compound & space group & system & functional & remark & (0/−) CTL above the VBM [eV] \\
\hline
Cu$_2$O & Pn$\bar{3}$m & $\mathrm{Mg_{Cu}}$–$\mathrm{V_{O}}$ & r2SCAN & Mg_Cu–v_O(0) has rearranged away from the named sites & 0.66 \\